r²SCAN predicts that CuF6Sb (space group P-31c, #163) has a per-atom electron population of the occupied F(2p) states of 5.6 and a band center ε_2p − E_F of occupied F states of -6.36 eV.
r²SCAN gives AgGa4La2Ni3 (space group P-4m2, #115) a per-atom electron population of the occupied Ag(4d) states of 9.7, a band center ε_4d − E_F of occupied Ag states of -5.45 eV, a per-atom electron population of the occupied Ga(4s) states of 1.2, a band center ε_4s − E_F of occupied Ga states of -6.44 eV, a per-atom electron population of the occupied Ga(4p) states of 2.3 and a band center ε_4p − E_F of occupied Ga states of -2.59 eV.
r²SCAN predicts that CaO6PdTe (space group P-31c, #163) has a per-atom electron population of the occupied O(2p) states of 5.0 and an oxygen 2p band centre (filled states only, valence band top at zero) of -2.69 eV.
r²SCAN+U+rVV10 gives C2FeO6Tl2 (space group C2/m, #12) a per-atom electron population of the occupied C(2p) states of 1.4, a carbon 2p band centre (filled states only, valence band top at zero) of -7.69 eV, a per-atom electron population of the occupied O(2p) states of 4.8 and an oxygen 2p band centre (filled states only, valence band top at zero) of -4.77 eV.
r²SCAN+U gives HfMnO6V2 (space group P1, #1) a per-atom electron population of the occupied O(2p) states of 5.0 and an oxygen 2p band centre (filled states only, valence band top at zero) of -4.43 eV.
r²SCAN predicts that C5MgSc8 (space group C2/m, #12) has a per-atom electron population of the occupied Sc(3d) states of 1.7, a per-atom electron population of the occupied C(2p) states of 3.5 and a band center ε_2p − E_F of occupied C states of -2.20 eV.
r²SCAN predicts that Mg3Rh4Si (space group I4/mmm, #139) has a per-atom electron population of the occupied Rh(4d) states of 8.7, a band center ε_4d − E_F of occupied Rh states of -2.30 eV, a per-atom electron population of the occupied Si(3p) states of 2.9 and a band center ε_3p − E_F of occupied Si states of -4.21 eV.
r²SCAN+U gives BaF6MnSn (space group P3, #143) a per-atom electron population of the occupied Ba(5p) states of 5.9, a barium 5p band centre (filled states only, valence band top at zero) of -10.75 eV, a per-atom electron population of the occupied Mn(3d) states of 5.1, a manganese 3d band centre (filled states only, valence band top at zero) of -1.70 eV, a per-atom electron population of the occupied Sn(5s) states of 1.8 and a tin 5s band centre (filled states only, valence band top at zero) of -3.26 eV.